DFT results

crystal, symmetry, functional, result
MnRh5Zn6, "Immm, No. 71", DFT (r2SCAN), ρλ along the worst axis 18.9 ×10⁻¹⁶ Ω m²
BaPtSi3, "I4mm, No. 107", DFT (r2SCAN), ρλ along the worst axis 22.8 ×10⁻¹⁶ Ω m²
CoRuP4, "P2/m, No. 10", DFT (r2SCAN), ρλ along the worst axis 79.7 ×10⁻¹⁶ Ω m²
Bi6AuO12, "R-3, No. 148", DFT (r2SCAN), ρλ along the worst axis 87.8 ×10⁻¹⁶ Ω m²; degree of spin polarization of the current -90 %
La2CoCu3As4, "P-4m2, No. 115", DFT (r2SCAN), ρλ along the worst axis 111 ×10⁻¹⁶ Ω m²
Sr3Pd4Zn2, "C2/m, No. 12", DFT (r2SCAN), ρλ along the worst axis 32.4 ×10⁻¹⁶ Ω m²
YW2Si2C, P4/mmm, DFT (r2SCAN), ρλ along the worst axis 18.6 ×10⁻¹⁶ Ω m²
Bi, I4/mmm, r²SCAN+rVV10, ρλ along the worst axis 26.2 ×10⁻¹⁶ Ω m²
Mg6RhBi2, "Immm, No. 71", r²SCAN+rVV10, ρλ along the worst axis 39.8 ×10⁻¹⁶ Ω m²
SrPd2Sn2, "P21/m, No. 11", DFT (r2SCAN), ρλ along the worst axis 32.0 ×10⁻¹⁶ Ω m²
Pd4Pt5Zn, "P4/mmm, No. 123", DFT (r2SCAN), ρλ along the worst axis 13.1 ×10⁻¹⁶ Ω m²
Ba6Rh2Te, "P-31m, No. 162", DFT (r2SCAN), ρλ along the worst axis 63.0 ×10⁻¹⁶ Ω m²; degree of spin polarization of the current -2 %
Rh4AuIn5, P4/mmm, DFT (r2SCAN), ρλ along the worst axis 17.1 ×10⁻¹⁶ Ω m²
V2Mn4Al3, "P-3m1, No. 164", DFT (r2SCAN), ρλ along the worst axis 84.5 ×10⁻¹⁶ Ω m²
Y2PdAu3Ge4, P-4m2, DFT (r2SCAN), ρλ along the worst axis 30.4 ×10⁻¹⁶ Ω m²
Hf2Ni4ZnIn, P-3m1, DFT (r2SCAN), ρλ along the worst axis 12.6 ×10⁻¹⁶ Ω m²